{"compound": "RbKSn2O3", "space_group": "R-3m, no. 166", "method": "SCAN", "heat of formation [eV/atom]": -1.61}